Simulation summary

When In2PO5 (P-1) (-0.5% biaxial strain in the (001) plane) is calculated with PBE, the CBM effective mass is 0.60 m₀.

When Al6Sb5As (Pm) (+3% uniaxial strain along [100]) is calculated with RPBE, the CBM effective mass is 0.13 m₀.

When ordered CsSrBr0.5Cl2.5 (No. 139) is calculated with r2SCAN, the CBM effective mass is 0.41 m₀.

When ordered MoSe1.5Te0.5 (No. 156) (-0.5% [11-20] uniaxial strain) is calculated with vdW-DF-C09 (remark: doubtful), the CBM effective mass is 0.55 m₀.